compound	symmetry	functional	mean Bader basin volume (Sr) [Å³]	mean Bader basin volume (Cr) [Å³]	mean Bader basin volume (P) [Å³]
Sr$_{3}$CrP$_{3}$	Cmce	r2SCAN+rVV10	20.4	12.2	37.2